Calculated properties

EuCa3N2I2 (space group P3m1, no. 156) by r²SCAN shifted to the HSE06 gap => refractive index at 589 nm (across c) 2.41, refractive index at 589 nm (along c) 2.47
La2Ni3Al5 (space group Ibam) by r²SCAN => volume 18.1 Å³/atom
CdB3O3(OH)5·H2O (space group P-1, no. 2) by r²SCAN+rVV10 => electron mass (at 3° from c) 0.54 m_e, electron mass (at 19° from [1−10]) 0.56 m_e, electron mass (at 18° from [110]) 0.61 m_e
HgMgCs2I6 (space group P1, no. 1) by r²SCAN+rVV10 => field gradient Vzz (Mg) 1.01 ×10²¹ V/m², field gradient's asymmetry (Mg) 0.85, quadrupole coupling size (Mg) 4.85 MHz, highest NQR line (Mg) 1.32 MHz